DFT results

SiO2(101) (α-cristobalite, single SiOH: 4.9 nm⁻²), C atom (in C4H11N2Sb; bonded to 2 H and N) of the adsorbed product of the step O-Sb(NMe2)2* + H → O-Sb(NMe2)(NMeCH2)* + H2 (earlier: Sb(NMe2)3 binds at O-H and loses NMe2 as HNMe2), coverage 0.61 per nm² by PBEsol ΔSCF on r2SCAN+rVV10 geometries (remark: its lab check passed, but had no case like this; the product may have lower forms; less sure, as electrons probably drifted into a level that the hole pulls down; about the mean of a spin-split line) -> core-level C 1s binding energy (from the vacuum level of the adsorbate-free surface, calibrated to one measured line) 290.30 eV